Computed values

Task: estimate the r2SCAN+U+rVV10 result for La4PtO8 in Cmmm.
Answer: crystal density 7.84 g/cm³ and formation energy ΔE_cp relative to the most competing phases 99 meV per atom

Q: What does r2SCAN give for Sr2Rh2Cu in Immm?
A: The crystal density is 6.66 g/cm³, the formation energy ΔE_cp relative to the most competing phases is 20 meV per atom, the atomization energy per atom is 3.89 eV/atom and the total DOS at the Fermi energy is 0.43 per eV per atom.

Q: What does r2SCAN+rVV10 give for MgBe2P2 in P-3m1?
A: The crystal density is 2.44 g/cm³, the formation energy ΔE_cp relative to the most competing phases is -89 meV per atom and the atomization energy per atom is 3.92 eV/atom.

Q: What does r2SCAN give for TbNi4Cu in Cmmm?
A: The crystal density is 9.43 g/cm³, the formation energy ΔE_cp relative to the most competing phases is 13 meV per atom and the total DOS at the Fermi energy is 0.79 per eV per atom.